Formula	System	Functional	Remark	Lasting energy change (of the relaxed slab and whatever left it, at rest, over the untouched slab and the free projectile) [eV]
Si(111) surface terminated by one H per top-layer Si, after replacement of 5.2 per nm² of the H by Cl	one impact of a neutral 50 eV Ar atom, normal incidence, b(Cl) = 1.16 Å and b(Si) = 1.16 Å, with Cl 2.0 Å above and Si 0.1 Å below the top, Ts = 0 K	RPBE on r2SCAN geometries	not checked against measurements; a longer run might end differently; the slab is thin for this impact; one trajectory, not a mean	10.57
reconstructed β-Si3N4(0001) without any termination	one impact of a neutral 25 eV O atom, incidence angle 0° from the normal, aimed 0.1 Å from the highest Si, line passing an Si (0.6 Å below the top) at 0.10 Å and an N (at the top) at 1.66 Å, 0 K	r²SCAN	not checked against measurements; one trajectory, not a mean	3.57